| Crystal | Symmetry | Functional | E$_{f}$ [eV per atom] |
|---|---|---|---|
| Ag$_{2}$CuSn$_{2}$ | No. 107 | DFT-PBEsol | 0.04 |